First-principles data

Task: estimate the rev-vdW-DF2 result for N$_2$(ads) on NbSi$_2$(10$\bar{1}$2) with Si termination.
Answer: shortest bond from adsorbate N to surface Nb 2.21 Å and N-N bond length within the adsorbate 1.12 Å